With MACE-MPA-0 (machine-learned potential), we obtain for BaSrTiSnO6 (F-43m) (remark: doubtful: the cell and its end members may not have kept one structure) an energy of mixing from Ba2TiSnO6 and Sr2TiSnO6 in the Fm-3m structure of 5.213 meV/atom.